Computed values

With HSE06, we obtain for the (001) surface of CaSn(AsO4)2 [C2/m] (ending in half a plane of Ca over O, from the bulk band edges) an EA of 2.18 eV.
With HSE06, we obtain for tetragonal InPS4 (112) [I-4] (S termination above InP, from the bulk band edges) an EA of 3.40 eV.
Calculations on tetragonal BaLa2S5Zn (101) [I4/mcm] (a half-occupied layer of S termination above S and La, from the bulk band edges) with r2SCAN yield an EA of 3.99 eV.
With HSE06, we obtain for tetragonal Cu2F8Sr (001) [I422] (a half-occupied layer of Cu termination above 4 F, from the bulk band edges) an EA of 7.20 eV.
Calculations on monoclinic K2Mn3S4 (001) [P2/c] (a half-occupied layer of K termination above Mn, from the bulk band edges) with r2SCAN yield an EA of 2.90 eV.
Calculations on the (01-18) surface of InAlSb2 [R3m] (ending in InAlSb2 over InAlSb2, from the bulk band edges) with HSE06 yield an EA of 3.75 eV.
With HSE06, we obtain for monoclinic C14H9CuNO5 (100) [P21] (H (out of C3H3) termination above H (out of CH), 2 C (out of C3H2), H, CH2 (out of C3H2), N, C, C (out of CH), C3H2 (out of C3H3) and C, from the bulk band edges) an EA of 1.60 eV.
With r2SCAN+U, we obtain for monoclinic HfMoO4 (010) [C2/m] (O termination above HfMoO2, from the bulk band edges) an EA of 4.97 eV.
Calculations on the (101) surface of LaCuMnSe3 [P21/m] (ending in Se over Mn, from the bulk band edges) with r2SCAN yield an EA of 4.45 eV.
With HSE06, we obtain for orthorhombic N8Si6Sr (110) [Imm2] (a half-occupied layer of Sr termination above N, from the bulk band edges) an EA of 0.73 eV.
With HSE06, we obtain for rhombohedral AlO6Y3 (21-34) [R-3] (Y2O3 termination above YO3, from the bulk band edges) an EA of -0.28 eV.
With HSE06, we obtain for cubic S3SeZn4 (100) [P-43m] (a half-occupied layer of Zn termination above SeS, from the bulk band edges) an EA of 3.10 eV.
Calculations on the (0001) face of rhombohedral zirconium disulphide (ZrS2) [R-3m] (S termination above Zr, S and S, from the bulk band edges) with HSE06 yield an EA of 5.26 eV.
Calculations on the (11-20) surface of Mn3WO6 [R-3] (ending in half a plane of Mn over 2 O, from the bulk band edges) with HSE06 yield an EA of 2.08 eV.
Calculations on monoclinic AsLaO3 (10-1) [P21/m] (As termination above 2 O, from the bulk band edges) with HSE06 yield an EA of 2.31 eV.
With r2SCAN+rVV10, we obtain for the (100) surface of C12H6Br2Cu2FeN8 [C2/c] (ending in Cu over C, from the bulk band edges) an EA of 3.90 eV.
Calculations on the (100) surface of Bi4Ge3O12 [I-43d] (ending in half a plane of Ge over 2 O, from the bulk band edges) with r2SCAN yield an EA of 2.37 eV.
With HSE06, we obtain for tetragonal CaMn2O8Sr3 (001) [P4mm] (O termination above Sr, MnO2 and Ca, from the bulk band edges) an EA of 2.23 eV.
Calculations on the (110) face of cordierite (Al4Mg2O18Si5) (a half-occupied layer of Al2Si2 termination above 4 O, from the bulk band edges) with r2SCAN yield an EA of 1.85 eV.
Calculations on the (101) surface of anti-Ruddlesden-Popper Sr4P2O [I4/mmm] (ending in Sr over P, from the bulk band edges) with HSE06 yield an EA of 0.87 eV.
Calculations on orthorhombic Bi3NbO7 (110) [C2221] (a half-occupied layer of O termination above Bi, Bi, a half-occupied layer of O and O, from the bulk band edges) with HSE06 yield an EA of 2.48 eV.
Calculations on the (21-30) surface of BaSn3O4 [P-62c] (ending in Sn over Sn, SnO2 (out of Sn2O2) and 2 O, from the bulk band edges) with r2SCAN yield an EA of 2.92 eV.
Calculations on cubic aluminium trifluoride (110) (a half-occupied layer of F termination above AlF, from the bulk band edges) with HSE06 yield an EA of 4.06 eV.
With r2SCAN, we obtain for orthorhombic O4Sr3Zn (221) [Cmmm] (O termination above 2 Sr, from the bulk band edges) an EA of 1.21 eV.
Calculations on rhombohedral Cu3S3SeV (02-21) [R3m] (V termination above 2 S, from the bulk band edges) with HSE06 yield an EA of 2.56 eV.
Calculations on monoclinic Fe3O13P3Sr (001) [P21/m] (O termination above O and P, from the bulk band edges) with HSE06 yield an EA of 5.38 eV.
With HSE06, we obtain for the (100) surface of ThNiSn [F-43m] (ending in Ni over ThSn, from the bulk band edges) an EA of 3.65 eV.
Calculations on the (101) surface of La5CuTi2O7S5 [Pnma] (ending in Cu over O, from the bulk band edges) with r2SCAN yield an EA of 3.03 eV.
With r2SCAN, we obtain for the (110) face of monoclinic beryllium diphosphide (BeP2) [C2/c] (2 P termination above BeP, from the bulk band edges) an EA of 4.62 eV.
With HSE06, we obtain for monoclinic AsRuTe (010) [P21/c] (As termination above Te, from the bulk band edges) an EA of 3.95 eV.
Calculations on cubic Al5In3O12 (100) [Ia-3d] (a half-occupied layer of InAl termination above 2 O, from the bulk band edges) with r2SCAN yield an EA of 4.29 eV.
Calculations on the (001) surface of Ag2SiS3 [P21/c] (ending in half a plane of Ag over 2 S, Ag, S, 2 Si, S, Ag, 2 S and 2 Ag, from the bulk band edges) with r2SCAN yield an EA of 3.78 eV.